Calculated properties

Q: What does r2SCAN+rVV10 give for a (11$\bar{3}$) slab of AuCl$_{6}$In [C2]?
A: The surface energy γ is 0.20 J m⁻².